Crystal  Case  Functional  Remark  Result
In-Ga-O in the amorphous phase (In:Ga at. ratio 1:5)  Ga atom (bonded to 5 O at 1.92 to 2.03 Å), pristine, quenched model 1  HSE06 on r2SCAN geometries  such values missed their lab check; a learned potential made the glass  ⁷¹Ga quadrupolar coupling constant C_Q 20.0 MHz
Ga<sub>2</sub>O<sub>3</sub> in the amorphous state  Ga atom (bonded to 5 O; 3.58 Å from the defect) at interstitial H (charge -1; as H on metal; nearest metals Ga at 1.5 Å, Ga at 1.9 Å, Ga at 2.9 Å, Ga at 3.2 Å and Ga at 3.3 Å)  r²SCAN  such values missed their lab check; a learned potential made the glass; usually not the lowest form at this charge  ⁷¹Ga quadrupolar coupling constant C_Q 14.0 MHz; asymmetry η<sub>Q</sub> of the quadrupole coupling tensor 0.17
amorphous mixed oxide of indium, gallium and zinc in the atomic proportions 1:4:1  Ga atom (with a share of the trapped electrons; neighbours O at 1.89, 1.97 and 1.99 Å; nearest metal Zn at 2.37 Å; 2.51 Å from the defect) at interstitial H (charge -1; as a hydroxyl; nearest metals Ga at 2.4 Å, Ga at 2.4 Å, Ga at 2.4 Å, Ga at 2.5 Å and Ga at 2.8 Å)  r²SCAN  such values missed their lab check; a learned potential made the glass; it may ionize in a larger cell; metals trap two of the electrons, and in HSE06 such forms are almost never as stable as charge +1  ⁷¹Ga quadrupolar coupling constant C_Q -28.6 MHz; asymmetry η<sub>Q</sub> of the quadrupole coupling tensor 0.18
amorphous InGaZnO4 (cooled at 3 K/ps)  Ga atom (bonded to 4 O; 3.33 Å from the defect) at interstitial H (charge -1; as H on metal; nearest metals Zn at 1.7 Å, In at 1.8 Å, In at 2.8 Å, Ga at 3.3 Å and Zn at 3.5 Å)  LAK on r2SCAN geometries  such values missed their lab check; a learned potential made the glass; usually not the lowest form at this charge  ⁷¹Ga quadrupolar coupling constant C_Q 17.0 MHz
amorphous mixed oxide of indium, gallium and zinc in the atomic proportions 1:3:6  Ga atom (bonded to 5 O at 1.88 to 2.05 Å), pristine, quenched model 2  r2SCAN with semicore states  such values missed their lab check; a learned potential made the glass  ⁷¹Ga quadrupolar coupling constant C_Q 18.7 MHz
amorphous mixed oxide of indium, gallium and zinc in the atomic proportions 2:1:2  Ga atom (bonded to 4 O at 1.82 to 1.90 Å), pristine, quenched model 3  HSE06 on r2SCAN geometries  such values missed their lab check; a learned potential made the glass  ⁷¹Ga quadrupolar coupling constant C_Q -12.2 MHz
amorphous mixed oxide of indium, gallium and zinc in the atomic proportions 1:1:4  Ga atom (bonded to 4 O; 2.99 Å from the defect) at interstitial H (charge -1; as H on metal; nearest metals Zn at 1.7 Å, Zn at 1.7 Å, In at 2.8 Å, Ga at 3.0 Å and Zn at 3.4 Å)  r²SCAN  such values missed their lab check; a learned potential made the glass; usually not the lowest form at this charge; the sign means little, as η is near 1  ⁷¹Ga quadrupolar coupling constant C_Q -6.1 MHz; asymmetry η<sub>Q</sub> of the quadrupole coupling tensor 0.92
amorphous mixed oxide of indium, gallium and zinc in the atomic proportions 4:2:3  Ga atom (bonded to 4 O; to 5 O without the defect; 2.05 Å from the defect) at an O vacancy (charge +2; the missing O was bonded to 2 In, 1 Ga and 1 Zn; nearest metals Ga at 2.0 Å, In at 2.1 Å, In at 2.5 Å, Zn at 2.6 Å and Zn at 3.2 Å)  r²SCAN  such values missed their lab check; a learned potential made the glass  ⁷¹Ga quadrupolar coupling constant C_Q 15.5 MHz; asymmetry η<sub>Q</sub> of the quadrupole coupling tensor 0.58
amorphous In-Ga-Zn oxide (In:Ga:Zn = 2:1:1)  Ga atom (bonded to 5 O; 2.79 Å from the defect) at interstitial H (charge +1; as a hydroxyl; nearest metals In at 2.6 Å, Ga at 2.6 Å, In at 2.7 Å, Ga at 2.8 Å and In at 2.8 Å)  HSE06 on r2SCAN geometries  such values missed their lab check; a learned potential made the glass  ⁷¹Ga quadrupolar coupling constant C_Q 12.3 MHz
amorphous mixed oxide of indium, gallium and zinc in the atomic proportions 4:1:1  Ga atom (bonded to 4 O; 3.68 Å from the defect) at interstitial H (charge -1; as a hydroxyl; nearest metals Zn at 2.5 Å, In at 2.8 Å, In at 2.8 Å, Ga at 3.0 Å and Ga at 3.1 Å)  LAK on r2SCAN geometries  such values missed their lab check; a learned potential made the glass; it may ionize in a larger cell; metals trap two of the electrons, and in HSE06 such forms are almost never as stable as charge +1  ⁷¹Ga quadrupolar coupling constant C_Q 22.5 MHz
In-Ga-O in the amorphous phase (In:Ga at. ratio 1:1)  Ga atom (bonded to 5 O; 3.58 Å from the defect) at an O vacancy holding one H (charge +1; as H on metal; the missing O was bonded to 1 In and 2 Ga; nearest metals Ga at 1.8 Å, Ga at 2.2 Å, In at 2.5 Å, Ga at 2.8 Å and In at 3.6 Å)  LAK on r2SCAN geometries  such values missed their lab check; a learned potential made the glass  ⁷¹Ga quadrupolar coupling constant C_Q 13.9 MHz
Ga-Zn-O in the amorphous phase (Ga:Zn at. ratio 2:1)  Ga atom (bonded to 4 O at 1.81 to 1.89 Å), pristine, quenched model 2  r²SCAN  such values missed their lab check; a learned potential made the glass  ⁷¹Ga quadrupolar coupling constant C_Q 15.6 MHz; asymmetry η<sub>Q</sub> of the quadrupole coupling tensor 0.25
amorphous mixed oxide of indium, gallium and zinc in the atomic proportions 1:1:2  Ga atom (bonded to 4 O at 1.80 to 1.92 Å), pristine, quenched model 4  HSE06 on r2SCAN geometries  such values missed their lab check; a learned potential made the glass  ⁷¹Ga quadrupolar coupling constant C_Q 18.2 MHz
amorphous mixed oxide of indium, gallium and zinc in the atomic proportions 1:3:2  Ga atom (bonded to 4 O at 1.80 to 1.86 Å), pristine, quenched model 2  LAK on r2SCAN geometries  such values missed their lab check; a learned potential made the glass  ⁷¹Ga quadrupolar coupling constant C_Q -13.9 MHz
amorphous mixed oxide of indium, gallium and zinc in the atomic proportions 5:1:3  Ga atom (bonded to 5 O; 4.00 Å from the defect) at interstitial H (charge -1; as H on metal; nearest metals In at 1.8 Å, Zn at 1.9 Å, In at 2.7 Å, Zn at 2.8 Å and Zn at 3.6 Å)  LAK on r2SCAN geometries  such values missed their lab check; a learned potential made the glass; usually not the lowest form at this charge  ⁷¹Ga quadrupolar coupling constant C_Q -25.7 MHz
amorphous mixed oxide of indium, gallium and zinc in the atomic proportions 3:1:2  Ga atom (bonded to 4 O at 1.79 to 1.95 Å), pristine, quenched model 4  HSE06 on r2SCAN geometries  such values missed their lab check; a learned potential made the glass  ⁷¹Ga quadrupolar coupling constant C_Q 25.2 MHz
amorphous mixed oxide of indium, gallium and zinc in the atomic proportions 1:2:1  Ga atom (bonded to 4 O; to 5 O without the defect; 2.25 Å from the defect) at an O vacancy (charge +2; the missing O was bonded to 3 Ga; nearest metals Ga at 2.0 Å, Ga at 2.1 Å, Ga at 2.2 Å, Zn at 2.7 Å and Zn at 3.1 Å)  LAK on r2SCAN geometries  such values missed their lab check; a learned potential made the glass  ⁷¹Ga quadrupolar coupling constant C_Q 25.5 MHz
Ga-Zn-O in the amorphous phase (Ga:Zn at. ratio 1:2)  Ga atom (bonded to 4 O; 3.54 Å from the defect) at an O vacancy (charge +2; the missing O was bonded to 2 Ga and 2 Zn; nearest metals Ga at 2.1 Å, Zn at 2.4 Å, Zn at 2.8 Å, Ga at 3.0 Å and Zn at 3.4 Å)  HSE06 on r2SCAN geometries  such values missed their lab check; a learned potential made the glass; includes a lasting rearrangement of the glass  ⁷¹Ga quadrupolar coupling constant C_Q 18.8 MHz
Ga-Zn-O in the amorphous phase (Ga:Zn at. ratio 5:1)  Ga atom (bonded to 5 O; 3.13 Å from the defect) at an O vacancy holding one H (charge -1; as H on metal; the missing O was bonded to 3 Ga; nearest metals Ga at 1.6 Å, Ga at 1.8 Å, Ga at 2.1 Å, Ga at 3.4 Å and Ga at 3.4 Å)  r²SCAN  such values missed their lab check; a learned potential made the glass; metals trap two of the electrons, and in HSE06 such forms are almost never as stable as charge +1  ⁷¹Ga quadrupolar coupling constant C_Q 8.7 MHz; asymmetry η<sub>Q</sub> of the quadrupole coupling tensor 0.58
In-Ga-O in the amorphous phase (In:Ga at. ratio 3:1)  Ga atom (bonded to 4 O at 1.82 to 1.89 Å), pristine, quenched model 2  LAK on r2SCAN geometries  such values missed their lab check; a learned potential made the glass  ⁷¹Ga quadrupolar coupling constant C_Q 15.3 MHz
amorphous mixed oxide of indium, gallium and zinc in the atomic proportions 2:2:1  Ga atom (bonded to 4 O; 3.80 Å from the defect) at interstitial H (charge +1; as a hydroxyl; nearest metals Zn at 2.4 Å, Zn at 2.6 Å, In at 2.7 Å, In at 2.7 Å and In at 2.8 Å)  r²SCAN  such values missed their lab check; a learned potential made the glass; the sign means little, as η is near 1  ⁷¹Ga quadrupolar coupling constant C_Q 10.0 MHz; asymmetry η<sub>Q</sub> of the quadrupole coupling tensor 0.99
amorphous mixed oxide of indium, gallium and zinc in the atomic proportions 2:3:1  Ga atom (bonded to 4 O; 3.26 Å from the defect) at interstitial H (charge -1; as a hydroxyl; nearest metals Zn at 2.4 Å, In at 2.5 Å, In at 2.5 Å, In at 2.6 Å and In at 2.9 Å)  r²SCAN  such values missed their lab check; a learned potential made the glass; metals trap two of the electrons, and in HSE06 such forms are almost never as stable as charge +1; includes a lasting rearrangement of the glass; the sign means little, as η is near 1  ⁷¹Ga quadrupolar coupling constant C_Q -10.0 MHz; asymmetry η<sub>Q</sub> of the quadrupole coupling tensor 0.97
amorphous Ga-Zn oxide (Ga:Zn = 1:1)  Ga atom (bonded to 4 O at 1.88 to 1.89 Å), defect-free, quenched sample 1  HSE06 on r2SCAN geometries  such values missed their lab check; a learned potential made the glass  ⁷¹Ga quadrupolar coupling constant C_Q 13.0 MHz